Calculated properties

According to DFT (r2SCAN), the (100) surface of Ir3Ni (space group I4/mmm) (3.7 Å film) has a DOS near EF (about ±0.2 eV) of 1.822 states/eV per atom.
At the vdW-DF-cx level, copper incorporated on the germanium sublattice (CuGe) in orthorhombic ZnGeO₃ (space group Pnma, orthorhombic) (1 in 8) (remark: doubtful: it includes the strain energy of another functional's geometry) shows a substitution energy E_sub of 4.7 eV.
According to MACE-MPA-0 (machine-learned potential), calcium incorporated on the strontium sublattice (CaSr) in orthorhombic SrY₂O₄ (space group Cmcm, orthorhombic) (1 in 4) has a substitution energy E_sub of -0.1 eV.
At the hybrid DFT (HSE06) level, the (110) facet of tetragonal Mg₃ScNi₄ (space group P4/mmm, tetragonal) (6.5 Å film) (remark: doubtful: it includes the strain energy of another functional's geometry) shows a γ_surf of 1.3 J/m².
At the DFT-PBEsol level, C substituting for N in Th2NAsO (space group P3m1) (1 in 6) (remark: doubtful) shows a net spin magnetic moment per cell of 0.236 Bohr magnetons and a largest single-site spin moment (m_max) of 0.052 Bohr magnetons.
According to DFT (r2SCAN), the (110) facet of tetragonal Ta₄Ru₃Al (space group P4/mmm, tetragonal) (10.6 Å film) has a γ_surf of 2.1 J/m².
At the DFT (r2SCAN) level, a neutral germanium vacancy (VGe) in trigonal ordered Sn₀.₅Ge₀.₂₅Si₀.₂₅ (space group P3̄m1, trigonal) (32-atom cell) shows a mean radial shift ⟨Δr⟩ of the defect's first neighbours (negative if inward) of -0.528 Å and a greatest distance moved by any host atom of 2.129 Å.
According to r2SCAN+SOC, monoclinic Sr₂CaLaTe₄ (space group P2/m, monoclinic) has an E_f of -1.9 eV/atom.
According to MS-B86bl, the (110) facet of tetragonal V₃W₃N₄ (space group P4mm, tetragonal) (6.1 Å film) has a DOS near EF (about ±0.2 eV) of 0.588 states/eV per atom.
According to DSH+SOC, monoclinic KCuBi₂S₄ (space group P2₁, monoclinic) has a theoretical widest DOS gap near the Fermi level EF of 0.932 eV and a theoretical occupied-unoccupied gap of 0.932 eV.
At the DFT-PBEsol level, Hf2Pt2GaBi (space group I-42d) shows an E_f of -0.8 eV/atom.
According to DFT (LDA), a neutral phosphorus vacancy (VP) (site 4 of 4) in monoclinic InAl₇P₄As₄ (space group Pm, monoclinic) (32-atom cell) (remark: doubtful) has a net spin magnetic moment per cell of 0.334 Bohr magnetons and a largest single-site spin moment (m_max) of 0.082 Bohr magnetons.